DFT results

[r2SCAN+rVV10] a-SiO2 with 4.1 OH/nm², etch step (*O)2SiF(OH) + HF(g) + H2O(g) → (*O)SiF2(OH) + *OH + H2O(g) (HF breaking the Si-O back bond, with H2O as the proton's relay), Si site with initial d(Si–F) = 1.59 Å and d(Si–O) = 1.59, 1.61, 1.63 Å, 1.45 nm² supercell (remark: one patch of a glass that a learned potential made; one site of one small amorphous model; the reference surface relaxed to a lower form; the surface is metastable, as it has a lower form): zero-point correction to the activation barrier (from an intermediate) = -0.04 eV, ZPVE correction to the saddle-point energy relative to isolated reactants = 0.19 eV, ΔZPE of co-adsorption of both reactants, pre-reaction = 0.19 eV, ZPE correction to the reaction energy (separated reactants → separated products) = 0.08 eV
[r2SCAN+rVV10] otherwise H-terminated 4H-SiC(0001) with bilayer steps, reaction SiCl3CH3(g) → SiCl2CH3* + Cl* (dissociative adsorption; SiCl2CH3 goes to the C atom and Cl to the Si atom) at an atom of a step's edge and the lower terrace's nearest (bare C and bare Si), periodic surface cell, 2.62 nm²: change in activation energy on including ZPE, with the adsorbed state as the initial state = 0.01 eV, ΔE_ZPE of the TS with respect to the separated reactants = 0.04 eV, zero-point vibrational energy (ZPVE) correction to the adsorption energy of the reactant before it reacts = 0.03 eV, ΔZPE of reaction (separated reactants → product) = 0.09 eV
[r2SCAN+rVV10] Mo(110) with 3.6 I per nm² on its terrace, etch step *MoI + *I → MoI2(g) (the Mo is an adatom, and takes I from the terrace), 1.12 nm² cell (remark: other bonds change too): ZPE correction to Ea = -0.01 eV
[r2SCAN+rVV10] GaAs(110), with one OH on each top Ga and one H on each top As, etch step *Ga + *AsH2 + HF(g) → *Ga-F + AsH3(g) (HF turning AsH2 into AsH3; once the site has reacted with 1 HF), 1.35 nm^2 surface supercell (remark: the saddle covers only a later part of the step; the surface is metastable, as it has a lower form): ZPE(TS) − ZPE(adsorbed state) = -0.09 eV, ZPVE correction to the saddle-point energy relative to isolated reactants = -0.02 eV
[r2SCAN+rVV10] biaxially strained Cl-covered Si(001)-(2×1), ε = +1.5%, reaction H2(g) + Cl* → H* + HCl(g) (exchange with a surface group; the two bonds swap partners) at a surface Si atom, periodic surface cell, 2.44 nm²: change in activation energy on including ZPE, with the adsorbed state as the initial state = 0.05 eV, ΔE_ZPE of the TS with respect to the separated reactants = 0.08 eV, zero-point vibrational energy (ZPVE) correction to the adsorption energy of the reactant before it reacts = 0.03 eV, ZPE correction to the reaction energy, separated reactants → separated products = 0.08 eV
[r2SCAN+rVV10] Cl-covered Ge(111), reaction SiCl2(g) + Cl* → SiCl3* (insertion in a surface bond) at a surface Ge atom, periodic surface cell, 1.25 nm²: change in activation energy on including ZPE, with the adsorbed state as the initial state = 0.01 eV, ΔE_ZPE of the TS with respect to the separated reactants = 0.03 eV, zero-point vibrational energy (ZPVE) correction to the adsorption energy of the reactant before it reacts = 0.01 eV, ΔZPE of reaction (separated reactants → product) = 0.07 eV
[r2SCAN+rVV10] clean Si(001)-(2×1), reaction C2H4(g) → C2H4* (addition to dangling bonds; one C atom bonds to each site) at the two atoms of one dimer (bare Ge and bare Ge), periodic surface cell, 2.36 nm²: change in activation energy on including ZPE, with the adsorbed state as the initial state = -0.02 eV, ΔE_ZPE of the TS with respect to the separated reactants = 0.05 eV, zero-point vibrational energy (ZPVE) correction to the adsorption energy of the reactant before it reacts = 0.07 eV, ΔZPE of reaction (separated reactants → product) = 0.10 eV
[r2SCAN+rVV10] otherwise bare GaN(11-20), reaction NH2* → NH* + H* (decomposition of an adsorbed fragment; the group's H moves to a surface N atom that is three or more bonds from its site, and its N atom bonds to a surface Ga atom that is two bonds from its site) at two bonded surface atoms (Ga-NH2 and N-H), periodic surface cell, 1.14 nm²: ΔE_ZPE of activation = -0.12 eV, zero-point energy correction to the reaction energy = -0.02 eV
[r2SCAN+rVV10] bare Ru(0001), reaction Pt(MeCp)Me3 → Pt(MeCp)Me2* + Me* (dissociative adsorption), 1.01 nm² cell: change in activation energy on including ZPE, with the adsorbed state as the initial state = -0.08 eV, ΔE_ZPE of the TS with respect to the separated reactants = -0.11 eV, zero-point vibrational energy (ZPVE) correction to the adsorption energy of the reactant before it reacts = -0.03 eV
[r2SCAN+rVV10] fluorinated m-HfO2(-111) with 18.3 F/nm², ligand transfer F* + NbCl5 → Cl* + NbFCl4, which hands Cl to a top Hf atom (originally bonded to 5 F and 3 O), 1.31 nm^2 surface supercell (remark: the starting site has a lower form; the surface is metastable, as it has a lower form): ZPE(TS) − ZPE(adsorbed state) = 0.00 eV, ZPVE correction to the saddle-point energy relative to isolated reactants = 0.03 eV, ΔZPE_ads (before reaction) = 0.03 eV
[r2SCAN+rVV10] YF3(010), ligand transfer F* + SiCl4 → Cl* + SiFCl3, which hands Cl to a top Y atom (originally bonded to 8 F), 1.66 nm^2 surface supercell: ZPE(TS) − ZPE(adsorbed state) = 0.00 eV, ZPVE correction to the saddle-point energy relative to isolated reactants = 0.02 eV, ΔZPE_ads (before reaction) = 0.02 eV, ZPE correction to the reaction energy (separated reactants → separated products) = 0.01 eV
[r2SCAN+rVV10] hydroxylated monoclinic ZrO2(-111), with 4.5 bridging OH per nm², reaction O-H* + SiCl4 → O-SiCl3* + HCl (first ligand exchange), 1.33 nm² cell (remark: the saddle covers only part of the step): change in activation energy on including ZPE, with the adsorbed state as the initial state = -0.02 eV, ΔE_ZPE of the TS with respect to the separated reactants = 0.02 eV
[r2SCAN+rVV10] amorphous Si3N4 with NH2 and NH surface densities of 4.3 and 4.3 nm⁻², etch step (*N)Si(OH)3 + H2O(g) → *NH + Si(OH)4(g) (H2O breaking the last Si-N back bond; once the site has reacted with 2 H2O), scission of the 1.75 Å bond at the Si with starting bonds Si-O 1.62, 1.64, 1.64 Å and Si-N 1.75 Å, in-plane cell area 1.16 nm² (remark: one patch of a glass that a learned potential made; one site of one small amorphous model; the surface is metastable, as it has a lower form): ΔE_ZPE, adsorbed reactant to TS = -0.09 eV, ΔE_ZPE of the transition state vs. separated reactants = 0.01 eV, zero-point vibrational energy (ZPVE) correction to the pre-reaction adsorption energy = 0.09 eV
[r2SCAN+rVV10] clean Si(001)-2×1, with one Sb atom in the nearest like top site that isn't bonded to the site, reaction SiH3CH3(g) → SiH2CH3* + H* (dissociative adsorption) at the two atoms of one dimer (bare Si and bare Si), 2.36 nm² cell: change in activation energy on including ZPE, with the adsorbed state as the initial state = -0.01 eV, ΔE_ZPE of the TS with respect to the separated reactants = 0.01 eV, zero-point vibrational energy (ZPVE) correction to the adsorption energy of the reactant before it reacts = 0.03 eV, ΔZPE of reaction (separated reactants → product) = 0.04 eV
[r2SCAN+rVV10] clean AlN(11-20), reaction Mg (adatom) + Al (top layer) → Mg (top layer) + Al (adatom) (an adatom's exchange into the top layer), 1.07 nm² cell: ΔE_ZPE of activation = -0.04 eV, zero-point energy correction to the reaction energy = -0.01 eV
[r2SCAN+rVV10] bixbyite-structure In2O3(111) surface hydroxylated with 3.4 bridge-bonded OH per nm², reaction O-H* + SnMe4 → O-SnMe3* + CH4 (first ligand exchange), periodic surface cell, 1.78 nm²: change in activation energy on including ZPE, with the adsorbed state as the initial state = 0.01 eV, ΔE_ZPE of the TS with respect to the separated reactants = 0.02 eV, zero-point vibrational energy (ZPVE) correction to the adsorption energy of the reactant before it reacts = 0.01 eV, ZPE correction to the reaction energy, separated reactants → separated products = -0.01 eV
[r2SCAN+rVV10] clean Si(001)-(2×1), reaction BH3(g) → BH2* + H* (dissociative adsorption; BH2 goes to the As atom and H to the Si atom) at the two atoms of one dimer (bare Si and bare As), periodic surface cell, 2.36 nm² (remark: the adsorbed state is at another site; the saddle may be that of another motion): change in activation energy on including ZPE, with the adsorbed state as the initial state = -0.03 eV